Formula & Symmetry & Case & Method & Remark & Formation enthalpy [eV] & measured \\
\hline
ordered NaGa$_{0.5}$Al$_{0.5}$O$_{2}$ & C2/m & neutral Ga antisite on the Al site (GaAl), 32-atom simulation cell, with respect to the elemental phases & LAK & doubtful: it includes the strain energy of another functional's geometry & 2.77 & - \\
HgBa2CuO4 & P4/mmm & neutral O vacancy (5-fold site), 32-atom cell, from the pure elements & r2SCAN & - & 2.30 & - \\
Sn2CGe & R3m & neutral Ge vacancy, 28-atom cell, from the pure elements & r2SCAN & doubtful: it includes the strain energy of another functional's geometry & 0.01 & - \\
WRe2 & P-3m1 & neutral W-on-Re antisite (next to 9 Re and 3 W), 24-atom cell, W-rich & PBEsol & - & 0.53 & - \\
body-centered cubic Nb & - & neutral single vacancy (VNb), 32-atom simulation cell, with respect to the elemental phases & MEAM (force field) & - & 2.61 & Nb (bcc, Im-3m): vacancy formation energy = 2.65 eV \\
ordered MoS$_{0.25}$Se$_{1.75}$ & P3m1 & neutral Se vacancy (VSe) (site 6 of 7), 36-atom simulation cell, with respect to the elemental phases & PBE+D3(BJ) & - & 3.01 & - \\
TiMo2SiC4 & P3m1 & neutral C vacancy (site 6 of 8), 48-atom cell, from the pure elements & PET-MAD-S 1.6 (machine-learned potential) & - & 0.97 & - \\
ordered SrHf$_{0.5}$Zr$_{0.5}$O$_{3}$ & Pmna & neutral Zr antisite on the Hf site (ZrHf), 40-atom simulation cell, with respect to the elemental phases & LDA & doubtful: it includes the strain energy of another functional's geometry & 0.46 & - \\
ScBiO$_{2}$S & P$\bar{6}$m2 & neutral O vacancy (VO) (4-fold site), 30-atom simulation cell, with respect to the elemental phases & LDA & doubtful: it includes the strain energy of another functional's geometry & 3.79 & - \\
CoPt$_{2}$Ni intermetallic & P2/m & neutral Pt vacancy (VPt) (site 1 of 2), 32-atom simulation cell, with respect to the elemental phases & PBEsol & - & 2.19 & - \\
ordered Al$_{1.5}$Ga$_{0.5}$O$_{3}$ & Cm & neutral O vacancy (VO) (site 2 of 6), 30-atom simulation cell, with respect to the elemental phases & MACE-MPA-0 (machine-learned potential) & - & 6.55 & - \\
CoNi$_{3}$Si$_{8}$ (cobalt nickel silicide) & Cmmm & neutral Si vacancy (VSi) (next to 2 Co, 2 Ni and 6 Si), 24-atom simulation cell, with respect to the elemental phases & r2SCAN & doubtful: it includes the strain energy of another functional's geometry & 1.78 & - \\
ordered AlP$_{0.25}$As$_{0.75}$ & Amm2 & neutral Al vacancy (VAl) (next to 3 As and 1 P), 64-atom simulation cell, with respect to the elemental phases & MACE-MPA-0 (machine-learned potential) & - & 3.43 & - \\
ordered Zr$_{0.25}$Ti$_{0.75}$Si$_{2}$ & C222 & neutral Si antisite on the Ti site (SiTi) (site 1 of 2), 24-atom simulation cell, with respect to the elemental phases & PBE & doubtful: it includes the strain energy of another functional's geometry & 4.02 & - \\
ScCoTe (scandium cobalt telluride) & P$\bar{4}$3m & neutral Co antisite on the Sc site (CoSc) (4-fold site), 24-atom simulation cell, with respect to the elemental phases & MACE-MPA-0 (machine-learned potential) & - & 2.74 & - \\
Ti2VCN2 & P3m1 & neutral Ti vacancy (next to 6 N), 24-atom cell, from the pure elements & MACE-MPA-0 (machine-learned potential) & - & 4.00 & - \\
ordered Sn$_{0.25}$Si$_{0.25}$Ge$_{0.5}$SSe & Pm & neutral S vacancy (VS) (next to 2 Ge and 1 Sn), 24-atom simulation cell, with respect to the elemental phases & r2SCAN+rVV10 & doubtful: it includes the strain energy of another functional's geometry & 1.30 & - \\
ordered AlP$_{0.375}$As$_{0.625}$ & Cm & neutral As vacancy (VAs) (site 1 of 5), 32-atom simulation cell, with respect to the elemental phases & PBE+D3(BJ) & doubtful: it includes the strain energy of another functional's geometry & 4.10 & - \\
Ge3SiO8 & P2/m & neutral Ge vacancy (site 2 of 2), 48-atom cell, from the pure elements & PBEsol & doubtful: it includes the strain energy of another functional's geometry & 11.63 & - \\
Rh2O3(III)-type In$_{2}$O$_{3}$ & - & neutral In vacancy (VIn) (site 1 of 2), supercell size: 40 atoms, chemical potential limit: O-rich & MACE-MPA-0 (machine-learned potential) & - & 3.14 & - \\
β-Si3N4 & P63/m & neutral N vacancy (site 1 of 2), 28-atom cell, N-rich & PBE+D3 & doubtful: it includes the strain energy of another functional's geometry & 5.87 & - \\
NbPtSSe$_{3}$ & P3m1 & neutral S self-interstitial (S$_{\mathrm{i}}$), 24-atom simulation cell, with respect to the elemental phases & PBE+D3(BJ) & - & 1.01 & - \\
SnHfTe4 & I-4 & neutral tin vacancy, 30-atom supercell at -1.2% equibiaxial strain parallel to (001), pure elements as reservoirs & PBEsol & doubtful: it includes the strain energy of another functional's geometry & 1.01 & - \\
Mg$_{2}$ZnO$_{3}$ (magnesium zinc oxide) & I4/mmm & neutral Mg antisite on the Zn site (MgZn), 30-atom supercell at +0.75% equibiaxial strain parallel to (001), pure elements as reservoirs & AM05 & doubtful: it includes the strain energy of another functional's geometry & -2.78 & - \\
PtSeTe & P3m1 & neutral Se antisite on the Pt site (SePt), 27-atom simulation cell, with respect to the elemental phases & PET-MAD-S 1.6 (machine-learned potential) & doubtful: it includes the strain energy of another functional's geometry & 1.68 & - \\
Sn$_{3}$Si$_{4}$Ge$_{7}$ & I$\bar{4}$m2 & neutral Ge vacancy (VGe) (site 1 of 4), 28-atom simulation cell, with respect to the elemental phases & LDA & doubtful: it includes the strain energy of another functional's geometry & 3.27 & - \\
ordered Hf$_{0.25}$Zr$_{0.5}$Ti$_{0.25}$O$_{2}$ & I$\bar{4}$ & neutral Hf vacancy (VHf), 48-atom simulation cell, with respect to the elemental phases & LDA & - & 17.65 & - \\
2H-WSSe & P6$_{3}$mc & neutral W self-interstitial (W$_{\mathrm{i}}$), 24-atom simulation cell, with respect to the elemental phases & r2SCAN & doubtful: it includes the strain energy of another functional's geometry & 4.49 & - \\
Bi2In2As3Br3 & - & neutral Br vacancy (site 3 of 3) in a sheet, 20-atom cell, from the pure elements & LDA & doubtful: it includes the strain energy of another functional's geometry & 1.84 & - \\
ordered W$_{0.5}$Mo$_{0.5}$SSe & P3m1 & neutral O at an interstitial site (O$_{\mathrm{i}}$), 36-atom simulation cell, with respect to the elemental phases & PBE+D3(BJ) & - & 0.30 & - \\
Y2Sc2InN5 & C2/m & neutral Sc-on-Y antisite, 30-atom cell, from the pure elements & PW91 & doubtful: it includes the strain energy of another functional's geometry & -0.48 & - \\
HfPtSi$_{2}$ (hafnium platinum silicide) & Pmn2$_{1}$ & neutral Pt antisite on the Si site (PtSi) (next to 4 Hf, 3 Pt and 3 Si), 32-atom simulation cell, with respect to the elemental phases & PBEsol & - & -0.91 & - \\